## SrLa4Ag5, (110) film, about 8 Å thick, with Cd for the outermost Ag
PBEsol results
computed energy gap: 0.0 eV

## YInSn [P3m1], (11-20) surface, 9.1 Å film
r2SCAN results
work function: 3.8 eV